1. interstitial O near the interface of amorphous Al2O3 on amorphous InGaZnO4, 1.5 Å into the amorphous InGaZnO4 from interface 2, bonded to 1 In + 2 O at charge +2, bonded to 1 Al + 1 Ga + 1 In + 1 Zn at charge -2: hybrid DFT (HSE06) (remark: one site in one model; includes a wider rearrangement of the stack; not converged with the cell's size; its depth differs with its charge; this method missed its lab check) effective correlation energy U (negative for negative-U behavior), charge state -1 -0.90 eV